First-principles data

* a Si vacancy near the interface of HfO2 on Si(001), 0.3 Å into the Si from interface 1, the upper (001) face of Si against HfO2, at a site bonded to 2 O + 2 Si, Fermi level at the VBM of Si, against Si: HISS (remark: one site in one model; includes a wider rearrangement of the stack; not checked against measurements) ΔH_f (q = 0) 3.04 eV
* single Mo atom on freestanding pristine monolayer 1T-HfSe2: RPBE on r2SCAN+rVV10 geometries (remark: the same calculation in r2SCAN+rVV10 missed its lab check; may not be converged) binding energy at the most stable site, relative to the free atom (positive = bound) 2.84 eV, E_TS − E_free atom for penetration through the sheet -1.09 eV
* O-vacancy defect near the interface of an amorphous Hf0.5Zr0.5O2 film on amorphous SiO2, z = 3.1 Å into a-SiO2 (z = 0 at interface 1), bonding neighbors: 2 Si: r2SCAN (remark: one site in one model; not converged with the cell's size; the same calculation in HSE06 missed its lab check) E_t − E_v (+2/0), a-Hf0.5Zr0.5O2 2.05 eV
* 2,2,6,6-tetramethyl-3,5-heptanedione (enol) adsorbed on dried amorphous SiO2, with strained, exposed Si and 1.4 free OH per nm², adsorbed as the whole molecule, 0.34 per square nanometre: RPBE-D3//r2SCAN+rVV10 (remark: the same calculation in r2SCAN+rVV10 missed its lab check; one small patch, and a learned potential made the glass; the surface is metastable, as it has a lower form) E_ads (negative for stable adsorption) -1.59 eV
* second transition state in the aqueous cleavage of the Ga-O bond of [Ga(OH)3-OSi(OH)3]⁻ (a cluster model of a silicate of Ga) by HCl, 3 further explicit waters, etchant at 1 mol/L, its parts already together, a path on which the metal first binds the new group; at this point: Ga-O breaks and H transfer: B3LYP-D4/C-PCM length of the Ga–O bond to the leaving group 2.034 Å, absolute value of the imaginary frequency 464 cm-1
* the gas-phase oxidative addition NbCp(CO)3 + NH3 → NbH(NH2)Cp(CO)3: transition-state theory with Eckart tunneling on PBE0-D3(BJ)//ωB97X-D3(BJ) (remark: the same calculation in ωB97M-V missed its lab check on rates; may be far slower at low pressure) log10 of the high-pressure-limit rate constant (cm³ molecule⁻¹ s⁻¹) at 100 °C -17.7, log10 of the high-pressure-limit rate constant (cm³ molecule⁻¹ s⁻¹) at 200 °C -16.9, log10 of the high-pressure-limit rate constant (cm³ molecule⁻¹ s⁻¹) at 300 °C -16.3, log10 of the high-pressure-limit rate constant (cm³ molecule⁻¹ s⁻¹) at 400 °C -15.9
* clean (110) surface of molybdenum, adsorbed product of the step MoCl4* → MoCl3* + Cl* (earlier: MoCl5 dissociates at its bond to Cl), coverage = 0.89/nm2: r2SCAN on r2SCAN+rVV10 geometries (remark: the product may have lower forms) work function (WF) of the surface with the adsorbed species 4.34 eV
* hydrogenated amorphous silicon carbonitride (SiCN:H) with 39% H (modelled as Si36N22C28H54), reaction Si-CH3 + NH3 → Si-NH2 + CH4 of one molecule with one Si-CH3 bond, at one 1.85 Å bond picked for a low product, with the attacked Si bonded to 2 N and 2 C, and the leaving C to 3 H and 1 Si at angles of 108°, 110° and 114° to the bond: r2SCAN+rVV10 (remark: this method missed its lab check on reaction energies; the glass is a bond-switching model) Gibbs energy of reaction Δ_rG (25 °C, by-product as a free gas, all partial pressures 1 bar) -1.03 eV, Gibbs energy of reaction Δ_rG (400 °C, by-product as a free gas, all partial pressures 1 bar) -1.02 eV, Gibbs energy of reaction Δ_rG (900 °C, by-product as a free gas, all partial pressures 1 bar) -1.02 eV
* B3-type Al0.75Sc0.25N:Ge with cation-site occupancies of 18.8% Ge and 6.25% compensating vacancies, zero pressure, one Al24Sc12Ge9N48 SQS: HSE06 on r2SCAN+rVV10 geometries (remark: not checked against measurements) E_VBM − E_VBM(wurtzite), aligned at the anions 0.31 eV, conduction band edge position relative to the wurtzite conduction band edge, aligned at the anions -0.29 eV
* 4H-SiC (P63mc) doped with aluminum to 3.0×10²¹ cm⁻³ (6.25% of the carbon sites), periodic neutral impurity centers of 3m symmetry, hexagonal site with a first shell of 4 Si, pristine r2SCAN lattice vectors, non-SOC calculation: LAK on r2SCAN geometries (remark: not checked against measurements; another form is close in energy, and other methods may prefer it) energy shift on doping of the lowest component of the split valence band maximum in the majority-spin channel -0.276 eV, spectral weight (SW) of the lowest-energy majority-spin level arising from VBM splitting 70 %, doping-induced shift of the second-lowest level of the split valence band edge (majority spin) 2.499 eV, share of the valence-band-edge spectral weight in its second-lowest split component (majority spin) 16 %
* amorphous Al3Sc, melt-quenched: PBEsol (remark: a learned potential made the glass) Sc–Sc distance of closest approach 2.98 Å, shortest Sc–Al nearest-neighbor distance 2.65 Å, Al–Al distance of closest approach 2.50 Å
* dissociative electron attachment to gas-phase ZrOI yielding ZrO⁻ + I: CCSD(T)//ωB97X-D3(BJ) (remark: not checked against measurements; some of this molecule's thresholds have a large triples correction) thermochemical onset at 0 K 2.07 eV
* amorphous In-Ga oxide (In:Ga = 1:1), O atom (neighbours Ga at 1.84 Å (which has 4 O), Ga at 1.84 Å (4 O), In at 2.08 Å (5 O)), defect-free, quenched sample 4, 1 eV broadening, energy scale calibrated to ZnO's measured peak: r2SCAN with a full core hole (remark: not checked against measurements; a learned potential made the glass) O K-edge absorption cross section at the 1st of 2 peaks 1.22 Mb, X-ray absorption cross-section σ at the 2nd of 2 O K-edge peaks 0.79 Mb
* amorphous InGaZnO4 of low density (5.24 g/cm³), O atom (bonded to 1 In, 1 Ga and 1 Zn at 1.83 to 2.19 Å), defect-free, quenched sample 7: r2SCAN (remark: such values missed their lab check; a learned potential made the glass) C_Q(¹⁷O) 5.33 MHz, quadrupolar asymmetry parameter η_Q 0.10
* polar orthorhombic (Pca21) HfO2 with Cr on 12.5% of the cation sites and compensating vacancies on 3.12% of the O sites, stress-free, one quasi-random Hf28Cr4O62 cell: r2SCAN+rVV10 (remark: not checked against measurements) lattice constant a 5.204 Å, unit-cell edge b 4.990 Å, lattice constant c 5.042 Å
* amorphous InGaZnO_x (In/Ga/Zn molar ratio 2/1/1), O atom (bonded to 1 Ga and 2 Zn; 2.59 Å from the defect) at interstitial H (charge -1; as a hydroxyl; nearest metals Zn at 2.1 Å, Zn at 2.3 Å, Ga at 2.3 Å, In at 2.7 Å and In at 3.0 Å): LAK on r2SCAN geometries (remark: such values missed their lab check; a learned potential made the glass; it may ionize in a larger cell; metals trap two of the electrons, and in HSE06 such forms are almost never as stable as charge +1; the sign means little, as η is near 1) C_Q(¹⁷O) -4.46 MHz
* bond scission in a free Ti(NCO)4 molecule to form Ti(NCO)3 and NCO: PBE0-D3(BJ)//ωB97X-D3(BJ) (remark: not checked against measurements) BDE(0 K) 4.12 eV
* amorphous In-Ga-Zn oxide (In:Ga:Zn = 1:2:1): r2SCAN (remark: a learned potential made the glass) fraction of Ga atoms with coordination number 4 64 %, fraction of Ga atoms with coordination number 5 34 %, fraction of Ga atoms with coordination number 6 2 %
* bare W(110), C atom (bonded to 3 H and C; C-C 1.50 Å) of intact adsorbed acetone, coverage 0.88 per nm²: r2SCAN+rVV10 shortest C–H bond length 1.09 Å, largest bond length d(C–H) 1.12 Å, vertical offset Δz from the highest non-H atom of the pre-adsorption surface 2.8 Å
* amorphous InGaZnO_x (In/Ga/Zn molar ratio 1/4/1), Ga atom (bonded to 5 O at 1.89 to 2.04 Å), no defects, quench #2: r2SCAN (remark: such values missed their lab check; a learned potential made the glass) quadrupole interaction constant C_Q of the ⁷¹Ga nucleus -10.5 MHz, quadrupolar asymmetry parameter η_Q 0.84
* O vacancy capturing one H in amorphous In-Zn-O (In:Zn = 1:1), site average: DD-PBE0 + transition-state theory with r2SCAN prefactors (remark: a learned potential made the glass; not checked against measurements; only 9 of 21 sites gave a value; in r2SCAN it would probably ionise first at some sites) lg(k/s⁻¹) for the lowest-barrier H jump from metal to metal at 100 °C in charge state +1 -5.4, lg(k/s⁻¹) for the lowest-barrier H jump from metal to metal at 250 °C in charge state +1 0.0, lg(k/s⁻¹) for the lowest-barrier H jump from metal to metal at 400 °C in charge state +1 3.0
* diamond cubic Si in Fd-3m, interstitial Sc, charge +3, atom: Si with 4 Si at 2.33 to 2.47 Å and 1 Sc at 2.54 Å, 2.5 Å from the defect: PBEsol ΔSCF on r2SCAN geometries (remark: such values missed their lab check; one k-point can split like atoms by about 0.3 eV; the frozen core may make Si's shifts 10 to 20% too large; less sure, as charge may have moved towards the hole) Si 2p BE shift vs. pristine crystal 1.33 eV
* Ge in Fd-3m, No. 227, ordered substitutional alloy with Sn occupying 1/8 of the Ge sites, P-43m Ge7Sn cell, zero net charge, [111] tensile loading, transverse and shear stresses relaxed: RPBE true tensile stress at 15% strain 9.65 GPa, true tensile stress at 16.2% strain 9.69 GPa, true tensile stress at 17.5% strain 9.65 GPa, true tensile stress at 20% strain 9.50 GPa, true tensile stress at 22.5% strain 7.71 GPa
* hexagonal YRu3B2 in P6/mmm, No. 191, r²SCAN geometry: HSE06 + Boltzmann transport with a constant mean free path (remark: the same calculation in r2SCAN missed its lab check) ordinary Hall coefficient R_0 at 295 K in a weak field parallel to a (negative for electron-like carriers) 0.976 ×10⁻¹⁰ m³/C, low-field ordinary R_H (295 K, H ∥ c) 2.02 ×10⁻¹⁰ m³/C, directionally averaged low-field Hall coefficient R_0 at T = 295 K 1.32 ×10⁻¹⁰ m³/C
* gaseous W(SiHCl2)Cl4: ωB97M-V//ωB97X-D3(BJ) ground-state spin multiplicity 2
* zinc-blende InAs in F-43m, Ti on In's site, charge +1, no free-carrier scattering, 1e20 defects/cm³: PBEsol (partly with r2SCAN force constants) + T-matrix and Boltzmann transport (remark: the same calculation in r2SCAN missed its lab check on dopants that give free carriers; the host's gap nearly or wholly closes in this functional) lattice thermal conductivity κ_L at 300 K in the mass-only approximation for defect scattering 17.7 W m-1 K-1
* monoclinic HfO2, Mn on the Hf site (MnHf), charge -1, spin 2, about C1 symmetry, nucleus: Hf with 7 O at 2.04 to 2.25 Å, 3.1 Å from the atom with the most spin: r2SCAN on HSE06 geometries atomic spin population (Voronoi partitioning) 0.004 electrons
* beta-Si3N4, P on the N site (PN), 3-coordinate N site, mean N–Si bond length 1.73 Å, spin-only moments 0 μB (charge +2) and 1 μB (charge +1): HSE06 (remark: one charge is never the lowest (negative U)) (2+/+) level relative to the valence band maximum 1.65 eV, (2+/+) level's depth below the conduction band minimum 4.11 eV
* amorphous Ta2O5 with 4.7 OH per nm², reaction C5H13O3Si* + H2O → C5H14O3Si + OH* at a full inhibitor layer of trimethoxy(propyl)silane (bound by Si(nPr)(OMe)3 + H* → SiC5H13O2* + CH4O; 1.6 per nm²), 1.27 nm² cell, gas at 10 Pa: transition-state theory on r2SCAN+rVV10 (remark: this method missed its lab check on layers' densities and losses; one patch of a glass that a learned potential made; the loss may only thin the layer; the slab has a lower form) log10 of net reaction events per site per second at 150 °C, disregarding competing reactions -7.2, log10 of net reaction events per site per second at 250 °C, disregarding competing reactions -4.7, log10 of net reaction events per site per second at 350 °C, disregarding competing reactions -3.7, log10 of net reaction events per site per second at 450 °C, disregarding competing reactions -3.0
* polar Pca2₁ HfO2 containing Ba on 3.12% of cation sites together with compensating O-site vacancies on 1.56% of O sites, coherent with the (111) plane of the polar phase at -3% biaxial strain, in its own most stable orientation, one SQS supercell (Hf31BaO63): r2SCAN+rVV10 effective CN of Ba 6.8, mean bond length around Ba 2.562 Å, effective CN of Hf 6.6, mean bond length around Hf 2.107 Å, effective CN of O 3.3, mean bond length around O 2.107 Å
* dissociation of adsorbed (CH3)3CNH2 into adsorbed CH3C(CH2)(CH3)NH2 and H on Rh(111): r2SCAN+rVV10//rev-vdW-DF2 (remark: the same calculation in rev-vdW-DF2 missed its lab check; the slab's lower magnetic state isn't used) activation energy from the adsorbed reactant 0.60 eV, E_a,app (from the gas-phase reactant) -1.06 eV
* gaseous SiMe(OH)2, name: dihydroxo(methyl)silicon: ωB97X-D3(BJ) R_Si–C 1.871 Å, shortest distance from the central silicon atom to a ligand oxygen atom 1.651 Å, maximum Si–O distance (central atom to ligand) 1.662 Å, θ_min(C–Si–O) 105 °, widest angle at silicon between Si–C and Si–O bonds 112 °, O–Si–O valence angle 107 °